Simulation summary

Within r2SCAN+rVV10, Ir(001) on top of NaF(001) (rock salt type) (remark: this method failed a lab check: a work of adhesion's change between two substrates) is found to have a work of separation (WoS) of 0.47 J m-2, an adhesion work (no more than twice the surface energy of the metal) of 0.47 J m-2 and an equilibrium contact angle of 150 °.
bilayer HfGeTe was studied in r2SCAN+rVV10 (remark: this method failed a lab check: work of separation), where its interlayer separation energy equals 0.429 J m-2.
CaZrO3/AgNbO3 on KTaO3(001) was studied in a dielectric-dependent hybrid+SOC, where its valence band step from AgNbO3 to CaZrO3 equals -1.256 eV, its calculated energy gap of CaZrO3 equals 6.178 eV and its calculated energy gap of AgNbO3 equals 2.241 eV.
hexagonal ZnO(0001)A/cubic Si(111), fit 2 was studied in HSE06 (remark: this method missed its lab check), where its conduction band step from Si to ZnO equals 0.43 eV.